r2SCAN meta-GGA run on BaPbSiO3(SeO3) in No. 1 finished: volume = 16.6 Å³/atom